Simulation summary

α-Al2O3 in R-3c, substitutional As impurity at the O site, spin-polarized, total moment 0 μB at charge state +1 and 1 μB at charge state 0 | HSE06 hybrid DFT (remark: a lower electronic state was found; such values missed their lab check) | relaxation energy (charge +1, from the geometry of charge 0) 1.65 eV | relaxation energy (charge 0, from the geometry of charge +1) 2.52 eV
4H-SiC, defect pair of a substitutional As impurity at the Si site and a Si monovacancy, on two quasi-cubic Si lattice sites, total spin moment 2 μB in the -1 charge state and 1 μB in the -2 charge state | HISS (remark: the spin is unsure; such values missed their lab check) | relaxation energy (charge -1, from the geometry of charge -2) 0.44 eV | Huang Rhys factor (charge -1, from the geometry of charge -2) 5.9 | effective phonon energy (charge -1, along the -1/-2 configuration coordinate) 68 meV | relaxation energy (charge -2, from the geometry of charge -1) 0.45 eV | Huang Rhys factor (charge -2, from the geometry of charge -1) 5.8 | effective phonon energy (charge -2, along the -1/-2 configuration coordinate) 71 meV
wurtzite GaN in P63mc, Al on Ga's site next to a vacancy of N, net spin 0 μB at charge +3 and 1 μB at charge +2 | HSE06 hybrid DFT (remark: one charge is never the lowest (negative U); the pair isn't bound at some charges; such values missed their lab check) | relaxation energy (charge +3, from the geometry of charge +2) 0.92 eV | Huang Rhys factor (charge +3, from the geometry of charge +2) 39 | effective phonon energy (charge +3, along the +3/+2 configuration coordinate) 21 meV | relaxation energy (charge +2, from the geometry of charge +3) 1.03 eV | Huang Rhys factor (charge +2, from the geometry of charge +3) 40 | effective phonon energy (charge +2, along the +3/+2 configuration coordinate) 23 meV
α-quartz SiO2, defect pair of a substitutional C impurity at the Si site and a substitutional F impurity at the O site, net spin moment: 0 μB for charge +1, 1 μB for charge 0, metastable defect configuration for charge +1 | r2SCAN meta-GGA (remark: it has rearranged away from the named sites; such values missed their lab check) | relaxation energy (charge +1, from the geometry of charge 0) 2.52 eV | Huang Rhys factor (charge +1, from the geometry of charge 0) 39 | effective phonon energy (charge +1, along the +1/0 configuration coordinate) 60 meV | relaxation energy (charge 0, from the geometry of charge +1) 1.96 eV | Huang Rhys factor (charge 0, from the geometry of charge +1) 27 | effective phonon energy (charge 0, along the +1/0 configuration coordinate) 68 meV
C in Fd-3m, Pt on C's site, net spin 2 μB at charge 0 and 3 μB at charge -1, in a metastable form at charge 0 | HISS (remark: such values missed their lab check) | relaxation energy (charge 0, from the geometry of charge -1) 0.23 eV | Huang Rhys factor (charge 0, from the geometry of charge -1) 6.1 | effective phonon energy (charge 0, along the 0/-1 configuration coordinate) 38 meV | relaxation energy (charge -1, from the geometry of charge 0) 0.21 eV | Huang Rhys factor (charge -1, from the geometry of charge 0) 6.0 | effective phonon energy (charge -1, along the 0/-1 configuration coordinate) 36 meV
zinc-blende AlAs, Al monovacancy, spin-polarized, total moment 2 μB at charge state -1 and 1 μB at charge state -2 | r2SCAN meta-GGA (remark: the spin is unsure; such values missed their lab check) | relaxation energy (charge -1, from the geometry of charge -2) 0.17 eV | Huang Rhys factor (charge -1, from the geometry of charge -2) 11 | effective phonon energy (charge -1, along the -1/-2 configuration coordinate) 14 meV | relaxation energy (charge -2, from the geometry of charge -1) 0.20 eV | Huang Rhys factor (charge -2, from the geometry of charge -1) 12 | effective phonon energy (charge -2, along the -1/-2 configuration coordinate) 15 meV
wurtzite AlN in P63mc, S on N's site next to a vacancy of Al, net spin 1 μB at charge -1 and 0 μB at charge -2 | HISS (remark: such values missed their lab check) | relaxation energy (charge -1, from the geometry of charge -2) 0.88 eV | Huang Rhys factor (charge -1, from the geometry of charge -2) 13 | effective phonon energy (charge -1, along the -1/-2 configuration coordinate) 59 meV | relaxation energy (charge -2, from the geometry of charge -1) 0.90 eV | Huang Rhys factor (charge -2, from the geometry of charge -1) 13 | effective phonon energy (charge -2, along the -1/-2 configuration coordinate) 63 meV
wurtzite ZnO, substitutional Os impurity at the Zn site, net spin moment: 2 μB for charge +2, 3 μB for charge +1, metastable defect configuration for charge +2 | HSE06 hybrid DFT (remark: a lower electronic state was found; the spin is unsure; such values missed their lab check) | relaxation energy (charge +2, from the geometry of charge +1) 1.21 eV | Huang Rhys factor (charge +2, from the geometry of charge +1) 53 | effective phonon energy (charge +2, along the +2/+1 configuration coordinate) 20 meV | effective phonon energy (charge +1, along the +2/+1 configuration coordinate) 22 meV | emission width at 0 K (hole capture at charge +1) 0.40 eV
β-Ga2O3 in C2/m, defect pair of a substitutional N impurity at the O site and an O monovacancy, 3-fold Ga-coordinated O site (mean distance 1.91 Å) and 4-fold Ga-coordinated O site (mean distance 2.01 Å), total magnetic moment 1 μB for q = 0 and 0 μB for q = -1, metastable configuration for q = -1 | r2SCAN meta-GGA (remark: one charge is never the lowest (negative U); such values missed their lab check) | relaxation energy (charge 0, from the geometry of charge -1) 1.14 eV | Huang Rhys factor (charge 0, from the geometry of charge -1) 39 | effective phonon energy (charge 0, along the 0/-1 configuration coordinate) 24 meV | relaxation energy (charge -1, from the geometry of charge 0) 0.99 eV | Huang Rhys factor (charge -1, from the geometry of charge 0) 32 | effective phonon energy (charge -1, along the 0/-1 configuration coordinate) 25 meV
zinc-blende GaAs in F-43m, defect pair of a substitutional Be impurity at the Ga site and an As monovacancy, m = 1 μB (q = +1) and 0 μB (q = 0), metastable geometry for q = +1 and 0 | HISS (remark: one charge is never the lowest (negative U); from an extrapolated curve; such values missed their lab check) | relaxation energy (charge +1, from the geometry of charge 0) 0.88 eV
diamond cubic Si in Fd-3m, defect pair of substitutional Pt and substitutional Te, spin-polarized, total moment 0 μB at charge state +2 and 1 μB at charge state +1 | HISS (remark: such values missed their lab check) | relaxation energy (charge +2, from the geometry of charge +1) 0.16 eV | Huang Rhys factor (charge +2, from the geometry of charge +1) 8.6 | effective phonon energy (charge +2, along the +2/+1 configuration coordinate) 18 meV | relaxation energy (charge +1, from the geometry of charge +2) 0.15 eV | Huang Rhys factor (charge +1, from the geometry of charge +2) 8.5 | effective phonon energy (charge +1, along the +2/+1 configuration coordinate) 18 meV
beta-Si3N4 in P63/m, Mg on Si's site next to interstitial H, net spin 1 μB at charge 0 and 0 μB at charge -1, in a metastable form at charge 0 | HSE06 hybrid DFT (remark: from an extrapolated curve; such values missed their lab check) | relaxation energy (charge 0, from the geometry of charge -1) 0.56 eV | Huang Rhys factor (charge 0, from the geometry of charge -1) 8.1
HfZrO4 in Pc, Si on Hf's site next to a vacancy of O, on the O site with 2 Hf + 1 Zr neighbours at a mean 2.11 Å, net spin 0 μB at charge +2 and 1 μB at charge +1 | r2SCAN meta-GGA (remark: one charge is never the lowest (negative U); from an extrapolated curve; such values missed their lab check) | relaxation energy (charge +1, from the geometry of charge +2) 1.06 eV | Huang Rhys factor (charge +1, from the geometry of charge +2) 34
A-type La2O3, substitutional Co impurity at the La site, spin-polarized, total moment 6 μB at charge state +2 and 5 μB at charge state +1 | HISS (remark: the same atoms are lower as another defect; the spin is unsure; a lower electronic state was found; such values missed their lab check) | relaxation energy (charge +2, from the geometry of charge +1) 1.15 eV | Huang Rhys factor (charge +2, from the geometry of charge +1) 42 | effective phonon energy (charge +2, along the +2/+1 configuration coordinate) 23 meV | relaxation energy (charge +1, from the geometry of charge +2) 1.24 eV | Huang Rhys factor (charge +1, from the geometry of charge +2) 41 | effective phonon energy (charge +1, along the +2/+1 configuration coordinate) 26 meV
zinc-blende BP, substitutional Cu impurity at the B site | r2SCAN with HSE06 band edges (remark: may be too deep; unreliable, as a larger cell changes the relaxation energy greatly; this method missed its lab check on levels) | relaxation energy (electron capture at charge +1) 0.14 eV
cubic GaP, substitutional Pd impurity at the Ga site, spin-polarized, total moment 3 μB at charge state 0 and 2 μB at charge state -1 | DD-r2SCAN (remark: the spin is unsure; such values missed their lab check) | relaxation energy (charge 0, from the geometry of charge -1) 0.20 eV | Huang Rhys factor (charge 0, from the geometry of charge -1) 12 | effective phonon energy (charge 0, along the 0/-1 configuration coordinate) 15 meV | relaxation energy (charge -1, from the geometry of charge 0) 0.18 eV | Huang Rhys factor (charge -1, from the geometry of charge 0) 11 | effective phonon energy (charge -1, along the 0/-1 configuration coordinate) 15 meV
tetragonal GeO2, substitutional Ag impurity at the Ge site, net spin moment: 0 μB for charge +1, 1 μB for charge 0, metastable defect configuration for charge +1 | r2SCAN meta-GGA (remark: such values missed their lab check) | relaxation energy (charge +1, from the geometry of charge 0) 0.70 eV | Huang Rhys factor (charge +1, from the geometry of charge 0) 10 | effective phonon energy (charge +1, along the +1/0 configuration coordinate) 59 meV | relaxation energy (charge 0, from the geometry of charge +1) 0.80 eV | Huang Rhys factor (charge 0, from the geometry of charge +1) 11 | effective phonon energy (charge 0, along the +1/0 configuration coordinate) 63 meV
monoclinic HfO2 in P21/c, N on O's site next to a vacancy of O, on the O site with 3 Hf neighbours at a mean 2.08 Å and the O site with 3 Hf neighbours at a mean 2.08 Å, net spin 1 μB at charge +2 and 0 μB at charge +1, in a metastable form at charge +1 | r2SCAN meta-GGA (remark: one charge is never the lowest (negative U); such values missed their lab check) | relaxation energy (charge +2, from the geometry of charge +1) 1.05 eV | Huang Rhys factor (charge +2, from the geometry of charge +1) 32 | effective phonon energy (charge +2, along the +2/+1 configuration coordinate) 27 meV | relaxation energy (charge +1, from the geometry of charge +2) 1.13 eV | Huang Rhys factor (charge +1, from the geometry of charge +2) 32 | effective phonon energy (charge +1, along the +2/+1 configuration coordinate) 30 meV
sinoite (Si2N2O), substitutional Ni impurity at the Si site, spin-polarized, total moment 3 μB at charge state -1 and 2 μB at charge state -2 | HSE06 hybrid DFT (remark: such values missed their lab check) | relaxation energy (charge -1, from the geometry of charge -2) 0.87 eV | Huang Rhys factor (charge -1, from the geometry of charge -2) 17 | effective phonon energy (charge -1, along the -1/-2 configuration coordinate) 42 meV | relaxation energy (charge -2, from the geometry of charge -1) 0.87 eV | Huang Rhys factor (charge -2, from the geometry of charge -1) 17 | effective phonon energy (charge -2, along the -1/-2 configuration coordinate) 42 meV
zinc-blende InP in F-43m, In-on-P antisite defect, spin-polarized, total moment 2 μB at charge state +2 and 3 μB at charge state +1 | HSE06 hybrid DFT (remark: the spin is unsure; such values missed their lab check) | relaxation energy (charge +2, from the geometry of charge +1) 0.26 eV | Huang Rhys factor (charge +2, from the geometry of charge +1) 26 | effective phonon energy (charge +2, along the +2/+1 configuration coordinate) 9 meV | relaxation energy (charge +1, from the geometry of charge +2) 0.47 eV | Huang Rhys factor (charge +1, from the geometry of charge +2) 29 | effective phonon energy (charge +1, along the +2/+1 configuration coordinate) 16 meV
InGaZnO4 in P2/m, interstitial O next to interstitial O, with its cations ordered, net spin 0 μB at charge +2 and 1 μB at charge +1, in a metastable form at charge +2 | HSE06 hybrid DFT (remark: a lower electronic state was found; one charge is never the lowest (negative U); the pair isn't bound at some charges; from an extrapolated curve; such values missed their lab check) | relaxation energy (charge +1, from the geometry of charge +2) 3.76 eV
cubic BN, substitutional Mg impurity at the B site, spin-polarized, total moment 2 μB at charge state +1 and 1 μB at charge state 0 | HSE06 hybrid DFT (remark: from an extrapolated curve; such values missed their lab check) | relaxation energy (charge +1, from the geometry of charge 0) 0.29 eV | Huang Rhys factor (charge +1, from the geometry of charge 0) 2.8
anatase TiO2 in I41/amd, substitutional Zn impurity at the Ti site, spin-polarized, total moment 1 μB at charge state +1 and 0 μB at charge state 0 | DD-r2SCAN (remark: the same atoms are lower as another defect; from an extrapolated curve; such values missed their lab check) | relaxation energy (charge +1, from the geometry of charge 0) 1.32 eV | Huang Rhys factor (charge +1, from the geometry of charge 0) 31
diamond-cubic Ge in Fd-3m, As on Ge's site next to C on Ge's site, net spin 0 μB at charge +1 and 1 μB at charge 0 | HISS (remark: a lower electronic state was found; the pair isn't bound at some charges; such values missed their lab check) | relaxation energy (charge +1, from the geometry of charge 0) 0.83 eV
rutile SnO2, substitutional C impurity at the O site, spin-polarized, total moment 1 μB at charge state +3 and 0 μB at charge state +2 | HSE06 hybrid DFT (remark: it has rearranged away from the named sites; the same atoms are lower as another defect; from an extrapolated curve; such values missed their lab check) | relaxation energy (charge +2, from the geometry of charge +3) 1.53 eV
tetragonal HfSiO4 in I41/amd, substitutional Sn impurity at the Hf site, spin-polarized, total moment 1 μB at charge state -1 and 0 μB at charge state -2 | DD-r2SCAN (remark: one charge is never the lowest (negative U); such values missed their lab check) | relaxation energy (charge -1, from the geometry of charge -2) 1.37 eV | Huang Rhys factor (charge -1, from the geometry of charge -2) 27 | effective phonon energy (charge -1, along the -1/-2 configuration coordinate) 45 meV | relaxation energy (charge -2, from the geometry of charge -1) 1.39 eV | Huang Rhys factor (charge -2, from the geometry of charge -1) 29 | effective phonon energy (charge -2, along the -1/-2 configuration coordinate) 42 meV
CuAu-I ordered InGaAs2, substitutional Ti impurity at the Ga site, spin-polarized, total moment 0 μB at charge state +1 and 1 μB at charge state 0 | DD-r2SCAN (remark: such values missed their lab check) | relaxation energy (charge +1, from the geometry of charge 0) 0.14 eV | Huang Rhys factor (charge +1, from the geometry of charge 0) 6.5 | effective phonon energy (charge +1, along the +1/0 configuration coordinate) 21 meV | relaxation energy (charge 0, from the geometry of charge +1) 0.14 eV | Huang Rhys factor (charge 0, from the geometry of charge +1) 6.6 | effective phonon energy (charge 0, along the +1/0 configuration coordinate) 20 meV
orthorhombic GeAsSe in Pnna, interstitial Ru atom | r2SCAN+rVV10 with HSE06 band edges (remark: a lower state may be missing) | relaxation energy (electron capture at charge +1) 0.30 eV | mean phonon energy (electron capture at charge +1) 16 meV | classical barrier to nonradiative capture (electron capture at charge +1) 1.00 eV | emission width at 300 K (electron capture at charge +1) 0.30 eV
B1 MgO, substitutional Au impurity at the Mg site, spin-polarized, total moment 1 μB at charge state +2 and 2 μB at charge state +1 | HISS (remark: the spin is unsure; a lower electronic state was found; such values missed their lab check) | relaxation energy (charge +2, from the geometry of charge +1) 1.58 eV | Huang Rhys factor (charge +2, from the geometry of charge +1) 22 | effective phonon energy (charge +2, along the +2/+1 configuration coordinate) 68 meV | relaxation energy (charge +1, from the geometry of charge +2) 1.75 eV | Huang Rhys factor (charge +1, from the geometry of charge +2) 25 | effective phonon energy (charge +1, along the +2/+1 configuration coordinate) 64 meV